Calculated properties

Task: estimate the HSE06 result for C replacing N complexed with C replacing B in hexagonal BN (at the measured lattice, charge -1, spin 1/2, about C2v symmetry, nucleus: B with 3 N at 1.44 to 1.45 Å, 2.49 Å from the atom with the most spin, mean of 2 alike).
Answer: quadrupole coupling eQVzz/h of ¹¹B 3.42 MHz, field-gradient asymmetry η 0.05, net spin on the atom (in its Voronoi cell) 0.037 electrons, net s spin on the atom (in its PAW sphere) 0.002 electrons and net p spin on the atom (in its PAW sphere) 0.021 electrons

Task: estimate the one-shot HSE06 on r2SCAN+rVV10 orbitals and geometries result for a free-standing (001) film of 6 cation layers cut from antipolar orthorhombic (Pbca) HfO2 (indexed on a 10.0 × 5.2 × 5.0 Å cell, bare, doped with 2 La for Hf and 1 O vacancy per 52 Å² cell, dopants in the outermost cation layer) (remark: the same calculation in r2SCAN+rVV10 missed its lab check).
Answer: segregation energy from the film's middle (negative if favorable) -1.128 eV per La

Task: estimate the LAK with a full core hole on r2SCAN geometries result for an O atom (neighbours Ga at 1.76 Å (which has 4 O), Ga at 1.77 Å (4 O); 3.58 Å from the defect) at an O vacancy (charge +2; the missing O was bonded to 3 Ga and 1 Zn; nearest metals Ga at 2.4 Å, Ga at 2.4 Å, Ga at 2.5 Å, Zn at 2.7 Å and Zn at 3.0 Å) in amorphous Ga-Zn-O with Ga:Zn = 2:1 (remark: such values missed their lab check; a learned potential made the glass; includes a lasting rearrangement of the glass).
Answer: shift of the onset of the O K-edge absorption (relative to the same atom without the defect) -1.39 eV and shift of the centroid of the O K-edge absorption (relative to the same atom without the defect) -0.39 eV

Q: What does r2SCAN give for an O atom (bonded to 2 Ga; 3.34 Å from the defect) at interstitial H (charge +1; as a hydroxyl; nearest metals Ga at 2.3 Å, Zn at 2.4 Å, Zn at 2.8 Å, Ga at 3.0 Å and Ga at 3.3 Å) in amorphous Ga-Zn-O with Ga:Zn = 5:1 (remark: such values missed their lab check; a learned potential made the glass)?
A: The quadrupole coupling C_Q of ¹⁷O is 5.19 MHz and the field-gradient asymmetry η is 0.35.

Q: What does DD-PBE0 on HSE06 geometries give for a Si-on-Hf antisite complexed with F replacing O in tetragonal HfSiO4 [I41/amd] (charge +2, spin 1/2, about C1 symmetry, nucleus: O with 1 Si at 1.57 Å and 1 Hf at 2.06 Å, 2.55 Å from the atom with the most spin)?
A: The isotropic ¹⁷O hyperfine coupling a is -14.5 MHz, the axial ¹⁷O hyperfine coupling b (A∥ = a + 2b) is -14.8 MHz, the quadrupole coupling eQVzz/h of ¹⁷O is -3.16 MHz and the net spin on the atom (in its Voronoi cell) is 0.085 electrons.

Task: estimate the optB88-vdW//rev-vdW-DF2 result for RhCp(CO)2 adsorbed on Rh(211) precovered with 1.7 (Cp) per nm² (1.78 nm² cell) (remark: the same calculation in rev-vdW-DF2 missed its lab check on clean surfaces; the layer rearranges into a higher form than its reference, and a lower one may exist; an adsorbate's ring lies on the surface, and has nearly left its metal; the search may have missed a lower arrangement of the layer).
Answer: adsorption energy (negative if bound) -4.00 eV

Q: What does DD-PBE0 on HSE06 geometries give for an interstitial H atom complexed with Zn replacing Ga in monoclinic Ga2O3 (charge +1, spin 1/2, on the Ga site with 4 O at a mean 1.84 Å, about C1 symmetry, nucleus: Ga with 4 O at 1.82 to 1.87 Å, 3.25 Å from the atom with the most spin) (remark: the isotropic part lacks core polarization)?
A: The isotropic ⁶⁹Ga hyperfine coupling a is -22.4 MHz and the axial ⁶⁹Ga hyperfine coupling b (A∥ = a + 2b) is 0.52 MHz.

Task: estimate the r2SCAN result for V_O near the a-La2O3/a-SiO2 interface (1.2 Å into the amorphous SiO2 from interface 1, total charge 0, reaction: Si-Si + HF → Si-F + H-Si) (remark: one path at one site in one model; may include a change elsewhere in the stack; the products have a lower arrangement; only H's modes are counted; not checked against measurements).
Answer: zero-point correction to the forward barrier (with hydrogen) -0.143 eV, zero-point correction to the forward barrier (with deuterium) -0.101 eV, zero-point correction to the reverse barrier (with hydrogen) -0.106 eV, zero-point correction to the reverse barrier (with deuterium) -0.075 eV, zero-point correction to the reaction energy (with hydrogen) -0.037 eV and zero-point correction to the reaction energy (with deuterium) -0.026 eV

Task: estimate the HSE06 (partly with r2SCAN force constants) + T-matrix and Boltzmann transport result for Ce replacing Al in wurtzite AlN [P63mc] (neutral, 1 unpaired electron, 1e20 defects/cm³) (remark: the same calculation in r2SCAN missed its lab check; leaves out scattering by the defect's spin or reorientation).
Answer: mean phonon-defect scattering rate (2 THz) 13 ns⁻¹, mean phonon-defect scattering rate (3 THz) 810 ns⁻¹, mean phonon-defect scattering rate (4 THz) 150 ns⁻¹, mean phonon-defect scattering rate (6 THz) 90 ns⁻¹, mean phonon-defect scattering rate (8 THz) 120 ns⁻¹ and mean phonon-defect scattering rate (12 THz) 100 ns⁻¹

Task: estimate the r2SCAN ΔSCF on r2SCAN+rVV10 geometries result for a C atom (bonded to H, 2 C and Ru; one of 7 alike) of intact adsorbed Ru(EtCp)2 on HfO2 (amorphous, 6.7 surface F per nm²) (coverage 0.84 per nm²) (remark: its lab check passed, but had no case like this; one small patch, and a learned potential made the glass; the surface is metastable, as it has a lower form).
Answer: core-level C 1s binding energy (from the vacuum level of the adsorbate-free surface, calibrated to one measured line) 290.07 eV

Q: What does LAK on r2SCAN geometries give for an O atom (bonded to 3 In and 1 Zn; 3.43 Å from the defect) at an O vacancy holding one H (charge +1; as H on metal; the missing O was bonded to 2 In and 2 Zn; nearest metals Zn at 1.8 Å, Zn at 2.0 Å, In at 2.1 Å, In at 3.0 Å and In at 3.7 Å) in amorphous In-Zn-O with In:Zn = 2:1 (remark: such values missed their lab check; a learned potential made the glass; includes a lasting rearrangement of the glass)?
A: The quadrupole coupling C_Q of ¹⁷O is 1.07 MHz.

Task: estimate the r2SCAN result for diffusion of the pair of substitutional Si and a vacancy on Al sites along the coincidence interface of Al3Sc(111) with Ti-terminated TiN(111) (matched at 1:4 surface cells, rotated by 0°, TiN strained by -3.4% and -3.4%) (remark: this method missed its lab check; an idealized interface).
Answer: migration barrier (along [10-1]) 1.45 eV, migration barrier (along [-12-1]) 1.45 eV, migration barrier in the easiest direction minus the bulk's 0.29 eV and migration barrier in the easiest direction minus the bulk's, plus the segregation energy -0.01 eV

Q: What does RPBE ΔSCF on r2SCAN+rVV10 geometries give for a C atom (bonded to 3 H and C; one of 2 alike) of intact adsorbed acetylacetone (enol) on bare Pnma-NiSi(010) (shortest cell edge along b) (coverage 0.89 per nm²) (remark: not checked against measurements; the thin slab distorts; the surface is metastable, as it has a lower form)?
A: The core-level C 1s binding-energy shift (relative to C bonded to 3 H and C in gaseous Hacac, a mean over 2 such atoms, after adding the adsorbate-free surface's work function) is -1.28 eV.

Task: estimate the r2SCAN+rVV10 result for the 6-cation-layer rutile (P42/mnm) GeO2(110) slab in vacuum (2×1 cell, bare, doped with 1 Si for Ge per 36 Å² cell, dopants in the middle layers) (remark: not checked against measurements; the k-mesh can miss a band edge).
Answer: ionisation energy (face with the higher vacuum level) 8.24 eV, ionisation energy (face with the lower vacuum level) 8.19 eV, electron affinity (face with the higher vacuum level) 6.02 eV, electron affinity (face with the lower vacuum level) 5.97 eV and computed band gap (counting any surface states) 2.2 eV

Q: What does RPBE//r2SCAN+rVV10 give for the reaction Zr(NH2)4* → Zr vacancy + Zr(NH2)4(g) at a top Zr atom (originally bonded to 6 F; already out on the surface, 6.4 Å from its lattice site) on surface-fluorinated monoclinic ZrO2(-111) (F coverage: 18.0 atoms/nm²) (in a rebuilt form of the surface, 1.33 nm² cell) (remark: not checked against measurements; a state may be metastable; includes a rearrangement of the surface; the surface has many rebuilt forms, and lower ones may exist; the surface is metastable, as it has a lower form)?
A: The desorption energy of the etch product is 1.37 eV.

Q: What does DD-r2SCAN + one-dimensional multiphonon theory with HSE06 coupling give for Co replacing La in A-type La2O3 (net spin 5 μB at charge +1 and 4 μB at charge 0) (remark: the host also self-traps holes; such values missed their lab check badly, and real capture can be far faster)?
A: The direct multiphonon capture cross-section at 300 K (hole capture at charge 0) is 3.5e-15 cm².